First-principles data

Crystal & Theory & Cr-Cl distance to the leaving ligand in the reactant [Å] & Total Wiberg-Mayer bond order to the leaving ligand & Relaxed force constant of the bond that breaks [N/m] & Bader charge on the leaving ligand in the reactant [e] & Electronic dissociation energy to unrelaxed fragments [kJ/mol] \\
\hline
gas-phase reaction CrO2Cl2 → CrO2Cl + Cl & PBE0-D3(BJ) & 2.103 & 0.87 & 286 & -0.41 & 312 \\